Calculated properties

HSE06 hybrid DFT run on GaP (gallium monophosphide), Er-on-Ga substitution (ErGa) finished: minimum Er–P interatomic distance in charge state 0 = 2.57 angstrom, Er displacement from the ideal lattice site, charge state 0 = 0.20 angstrom